Simulation summary

Within rev-vdW-DF2, an ordered monolayer of the carboxylic acid C9H18O2 (R-COOH → RCOO* + ½ H2, R = octyl) on bare (110)-oriented molybdenum surface (surface density 3.58 molecules per nm², 1 in each cell) (remark: this kind of calculation missed its lab check; a carboxylate has bent over, and binds through its carbon too) is found to have a d$_{SAM}$ (top uncoated-surface atom to top adsorbate atom, excl. H) of 8.4 Å.

An ordered monolayer of the alkyne C10H18 (R-C≡CH → RCC* + ½ H2, R = octyl) on bare (0001)-oriented cobalt surface (surface density 3.81 molecules per nm², 1 in each cell) was studied in rev-vdW-DF2 (remark: this kind of calculation missed its lab check), where its d$_{SAM}$ (top uncoated-surface atom to top adsorbate atom, excl. H) equals 8.4 Å.

An ordered monolayer of the alkyne C8H6 (R-C≡CH → RCC* + ½ H2, R = phenyl) on bare Cu(111) (5.21 molecules per nm², 2 per cell) was studied in rev-vdW-DF2 (remark: this kind of calculation missed its lab check), where its d$_{SAM}$ (top uncoated-surface atom to top adsorbate atom, excl. H) equals 6.3 Å.

An ordered monolayer of the carboxylic acid C5H10O2 (R-COOH → RCOO* + H*, R = butyl, H* on a surface anion) on unmodified Cu$_{2}$O (111) surface (surface density 3.23 molecules per nm², 1 in each cell) was studied in rev-vdW-DF2 (remark: this kind of calculation missed its lab check; a non-stoichiometric surface may be more stable; includes a rearrangement of the surface), where its d$_{SAM}$ (top uncoated-surface atom to top adsorbate atom, excl. H) equals 4.9 Å.

An ordered monolayer of the alkyne C14H26 (R-C≡CH → RCC* + ½ H2, R = dodecyl) on bare W(110) (4.72 molecules per nm², 1 per cell) was studied in rev-vdW-DF2 (remark: this kind of calculation missed its lab check), where its d$_{SAM}$ (top uncoated-surface atom to top adsorbate atom, excl. H) equals 14.4 Å.

An ordered monolayer of the silanetriol C6H8O3Si (O-H* + R-Si(OH)3 → O-Si(OH)2R* + H2O, R = phenyl) on hydroxylated α-Al$_{2}$O$_{3}$(0001) (15.3 bridging OH/nm²) (surface density 5.11 molecules per nm², 2 in each cell) was studied in rev-vdW-DF2 (remark: this kind of calculation missed its lab check; the silanes aren't cross-linked), where its d$_{SAM}$ (top uncoated-surface atom to top adsorbate atom, excl. H) equals 6.5 Å.

Within rev-vdW-DF2, an ordered monolayer of the carboxylic acid C5H10O2 (R-COOH → RCOO* + H*, R = butyl, H* on a surface anion) on pristine m-HfO$_{2}$(001) (surface density 3.79 molecules per nm², 1 in each cell) (remark: this kind of calculation missed its lab check; includes a rearrangement of the surface) is found to have a d$_{SAM}$ (top uncoated-surface atom to top adsorbate atom, excl. H) of 4.5 Å.

Within rev-vdW-DF2, an ordered monolayer of the thiol C10H5F17S (R-SH → RS* + ½ H2, R = 1H,1H,2H,2H-perfluorodecyl) on unmodified TiN (100) surface (surface density 2.8 molecules per nm², 1 in each cell) (remark: this kind of calculation missed its lab check) is found to have a d$_{SAM}$ (top uncoated-surface atom to top adsorbate atom, excl. H) of 12.2 Å.

An ordered monolayer of the thiol C12H23F3S (R-SH → RS* + H*, R = 12,12,12-trifluorododecyl, H* on a surface anion) on bare anatase TiO2(101) (3.88 molecules per nm², 3 per cell) was studied in rev-vdW-DF2 (remark: this kind of calculation missed its lab check; protons moved, so the layer isn't quite the equation's product), where its d$_{SAM}$ (top uncoated-surface atom to top adsorbate atom, excl. H) equals 13.5 Å.

An ordered monolayer of the carboxylic acid C12H24O3 (R-COOH → RCOO* + H*, R = 11-hydroxyundecyl, H* on a surface anion) on pristine m-WO$_{3}$(001) (surface density 3.69 molecules per nm², 2 in each cell) was studied in rev-vdW-DF2 (remark: this kind of calculation missed its lab check; protons moved, so the layer isn't quite the equation's product), where its d$_{SAM}$ (top uncoated-surface atom to top adsorbate atom, excl. H) equals 10.9 Å.